With r²SCAN, we obtain for a neutral vacancy on the oxygen sublattice (site 3 of 4) in lanthanum titanium aluminum oxide LaTi2AlO6 in Pmc2_1, No. 26 (40-atom cell, chemical potentials of the pure elements) an E_f of 6.35 eV. With r²SCAN, we obtain for FrNa2AsS4 in I-42m, No. 121 a hole effective mass (harmonic mean over directions) of 1.427 m_0.